antimony in copper at +1 GPa and 337 °C by DFT-PBEsol (remark: positive pressure is hydrostatic tension) → vacancy–solute binding energy 0.463 eV, activation barrier for impurity exchange with a neighbouring vacancy 0.452 eV
hexagonal F$_6$LaY (P$\bar{6}$, No. 174) by DFT (r2SCAN) → ΔE$_f$ -4.45 eV/atom